First-principles data

NiZn2 (space group P4/mmm); DFT-r2SCAN; ΔHf: -0.18 eV per atom
CaGa4Ir2Rh (space group R-3m); DFT-r2SCAN; plasma energy: 3.41 eV; RMS Fermi velocity: 4.17 ×10⁵ m/s; ρλ: 23.7 ×10⁻¹⁶ Ω m²; smallest intraband plasma frequency: 1.71 eV; ωp,max: 4.00 eV; electrical resistivity times electron mean free path (ρ·λ) for transport along the best axis: 19.1 ×10⁻¹⁶ Ω m²